Calculated properties

Cu-Zn compound Cu2Zn (Cmmm) by r2SCAN → resistivity times mean free path along worst axis 8.27 ×10⁻¹⁶ Ω m²
Ba4Zn4N (I4/mmm) by r2SCAN → plasma frequency 4.00 eV, rms Fermi velocity 5.00 ×10⁵ m/s, resistivity times mean free path 16.1 ×10⁻¹⁶ Ω m², lowest plasma frequency 3.62 eV, highest plasma frequency 4.18 eV, resistivity times mean free path along best axis 15.3 ×10⁻¹⁶ Ω m²
cubic KClO4 (F-43m) by r2SCAN → mean Bader basin volume (K) 21.7 Å³, mean Bader basin volume (Cl) 5.6 Å³, mean Bader basin volume (O) 16.8 Å³
PaHBrCl (R3m) by r²SCAN+rVV10 → nearest neighbours (Pa–H) 2.21 Å, nearest neighbours (Pa–Cl) 2.89 Å, nearest neighbours (H–Br) 3.00 Å
V10Si6P (P-31m) by r2SCAN → mean Bader basin volume (V) 10.2 Å³, mean Bader basin volume (Si) 16.7 Å³, mean Bader basin volume (P) 16.3 Å³
ScIBr (P21/m) by r²SCAN+rVV10 shifted to the HSE06 gap → refractive index at 589 nm (along b) 2.07, refractive index at 589 nm (nearly perpendicular to the ab plane) 2.27, refractive index at 589 nm (at 3° from a) 2.97
yttrium gold nitride Y3AuN (Pm-3m) by r2SCAN → net spin moment (with spin-orbit coupling) 0.71 μB per formula unit
Ca2GaSbP (P2_1/m) by r²SCAN+rVV10 → states at the Fermi level per eV per atom of its element (Ca 3d) 0.28, states at the Fermi level per eV per atom of its element (Ga 4s) 0.088, states at the Fermi level per eV per atom of its element (Ga 4p) 0.52, states at the Fermi level per eV per atom of its element (Sb 5s) 0.020, states at the Fermi level per eV per atom of its element (Sb 5p) 0.38, states at the Fermi level per eV per atom of its element (P 3p) 0.19